Simulation summary

InGa5As3Sb3 in P3m1, +2.4% isotropic strain within the (0001) plane by r2SCAN -> minimum optical phonon frequency ω_min at the Γ point (imaginary modes negative) 32.18 1/cm
CdSiF6 in R-3, +2% biaxial strain in the (10-10) plane by PBEsol -> minimum optical phonon frequency ω_min at the Γ point (imaginary modes negative) 97.10 1/cm
Hf4ZrRh in P4/mmm by PET-OMat-S (machine-learned potential) -> minimum optical phonon frequency ω_min at the Γ point (imaginary modes negative) 49.69 1/cm
BaSrBiVO6 in R3, on the lattice of BaSrBiSbO6 by HSE06 -> minimum optical phonon frequency ω_min at the Γ point (imaginary modes negative) 93.58 1/cm
InGa3P2As2 in R3m, +1.12% [0001]/[1-100] shear strain by HSE06 -> minimum optical phonon frequency ω_min at the Γ point (imaginary modes negative) 46.05 1/cm
SrBa2Zn2Ga2 in R-3m by PET-OMat-S (machine-learned potential) -> minimum optical phonon frequency ω_min at the Γ point (imaginary modes negative) 29.97 1/cm
Li4AgAu3O4 in C2/m by HSE06 -> minimum optical phonon frequency ω_min at the Γ point (imaginary modes negative) 36.22 1/cm
half-Heusler TiPtGe in F-43m, +2% strain applied along the [001] axis by SOGGA11 -> minimum optical phonon frequency ω_min at the Γ point (imaginary modes negative) 190.4 1/cm
ordered Sr0.5Ca0.5Sb2 in P-1, +1% biaxial (001) strain at constant perpendicular cell length by r2SCAN -> minimum optical phonon frequency ω_min at the Γ point (imaginary modes negative) 42.70 1/cm
Ca2AuCu in P4/mmm by rev-vdW-DF2 -> minimum optical phonon frequency ω_min at the Γ point (imaginary modes negative) 60.88 1/cm
CaSnO3 in Cmcm by PBEsol -> minimum optical phonon frequency ω_min at the Γ point (imaginary modes negative) 84.97 1/cm, average electronic part of the relative permittivity 4.338, n_∞ (orientational average) 2.083
YAuSTe in R-3m by rVV10 -> minimum optical phonon frequency ω_min at the Γ point (imaginary modes negative) 22.06 1/cm
Sc2AsO2 in I4/mmm by HSE06 -> minimum optical phonon frequency ω_min at the Γ point (imaginary modes negative) 47.76 1/cm
Sn2Pb3Se6 in C2 by r2SCAN -> minimum optical phonon frequency ω_min at the Γ point (imaginary modes negative) 21.83 1/cm
BaPdO3 in P63mc, +2.4% uniaxial strain along [11-20] by r2SCAN -> minimum optical phonon frequency ω_min at the Γ point (imaginary modes negative) 74.26 1/cm, average electronic part of the relative permittivity 5.231, n_∞ (orientational average) 2.287
Pb3ZnSeTe3 in Pm, on the lattice of Hg3ZnSeTe3 by MACE-MPA-0 (machine-learned potential) -> minimum optical phonon frequency ω_min at the Γ point (imaginary modes negative) 13.98 1/cm